Computed values

compound  space group  case  method  remark  result
monoclinic arsenic selenide  -  Cl in an interstitial position  G₀W₀@r2SCAN + r2SCAN+rVV10 relaxation energies  a lower state may be missing; not converged with the cell's size; not checked against measurements  trap level E_t − E_v (+/−) 0.82 eV
ScAl7N8  Cm  Ge on Al's site, an ordered alloy, on the 2a site with 4 N neighbours at a mean 1.91 Å  DD-RSH-CAM  a charge may not be stable; this method missed its lab check  trap level E_t − E_v (−/3−) 5.87 eV; trap depth E_c − E_t (−/3−) 0.14 eV
orthorhombic tantalum(V) nitride  -  Ni in an interstitial position  DFT-HSE06  a lower state may be missing; less sure for a partly filled d or f shell; this method missed its lab check  trap level E_t − E_v (2+/+) 1.19 eV; trap depth E_c − E_t (2+/+) 1.08 eV
diamond cubic silicon  Fd-3m  Se-vacancy complex, net magnetization 1 μB (q = +1), 2 μB (q = 0)  DD-r2SCAN  the spin is unsure  trap level E_t − E_v (+/0) 0.50 eV; trap depth E_c − E_t (+/0) 0.65 eV
zinc-blende aluminum arsenide  -  Ru in an interstitial position  G₀W₀@r2SCAN + r2SCAN relaxation energies  a lower state may be missing; less sure for a partly filled d or f shell; not converged with the cell's size; not checked against measurements  trap level E_t − E_v (2+/+) 0.76 eV
gamma-indium monoselenide  -  Al in an interstitial position  HSE06 + a hydrogenic model with r2SCAN's band mass  a lower state may be missing; the guest may have taken a host atom's site; this method missed its lab check  trap level E_t − E_v (+/0) 1.14 eV; trap depth E_c − E_t (+/0) 0.02 eV
carbon adatom on a free-standing trigonal-prismatic (2H) MoS2 monolayer  -  -  DFT-HSE06  the same atoms are lower as another defect; such values missed their lab check  trap level E_t − E_v (2+/+) -0.17 eV; trap depth E_c − E_t (2+/+) 2.39 eV; position of the +2/+1 defect transition level relative to E_vac -6.54 eV; trap level E_t − E_v (+/0) 0.78 eV; trap depth E_c − E_t (+/0) 1.44 eV; position of the +1/0 defect transition level relative to E_vac -5.60 eV
diamond-cubic germanium  Fd-3m  substitutional Cl  DFT-HSE06  an unsure finite-size correction; spin-orbit coupling matters here, and is left out; a charge may not be stable; not converged with the cell's size; this method missed its lab check  trap level E_t − E_v (0/−) 0.43 eV; trap depth E_c − E_t (0/−) 0.33 eV